Formula	Method	Remark	log10 of the forward rate constant in s⁻¹ at 200 °C	log10 of the forward rate constant in s⁻¹ at 300 °C	log10 of the forward rate constant in s⁻¹ at 400 °C	Base-10 logarithm of the per-site reverse rate constant in s⁻¹ at 300 °C and unit coverages
the reaction Mo((CH3)3CN)* → Mo(CH3C(CH2)(CH3)N)* + H* on Si-terminated hexagonal MoSi2(10-11)	harmonic transition-state theory on r²SCAN+rVV10//rev-vdW-DF2	the same calculation in rev-vdW-DF2 missed its lab check on barriers	-5.1	-2.1	0.0	-2.9